First-principles data

According to SOGGA, In4SeS [Pm] (remark: doubtful: it includes the strain energy of another functional's geometry) has a ΔH$_{mix}$ relative to In$_{2}$Se (Cmcm) and In$_{2}$S (Cmcm) of 5.582 meV per atom.